{"compound": "a free-standing (010) film of 5 cation layers cut from monoclinic (P21/c) ZrO2", "system": "bare", "method": "r2SCAN+rVV10", "remark": "the same calculation in HSE06 missed its lab check; it may have no barrier to the lower form; only metastable; the k-mesh can miss a band edge", "ionisation energy (from the bulk band edge, face with the higher vacuum level) [eV]": 8.10, "ionisation energy (from the bulk band edge, face with the lower vacuum level) [eV]": 7.95}
{"compound": "isolated HfO2(101) slab of 8 cation layers cleaved from the bulk polar orthorhombic Pmn21 phase", "system": "hkl for a 3.4 × 5.1 × 3.8 Å cell, adsorbate-free, P+ and P− faces assigned as cut", "method": "r2SCAN+rVV10", "remark": "not checked against measurements; the film left that phase as it relaxed, and what it became depends on the search; the k-mesh can miss a band edge", "ionisation energy (polarization's positive face) [eV]": 7.54, "ionisation energy (polarization's negative face) [eV]": 7.44, "electron affinity (polarization's positive face) [eV]": 3.32, "electron affinity (polarization's negative face) [eV]": 3.22, "theoretical band gap (counting any surface states) [eV]": 4.22}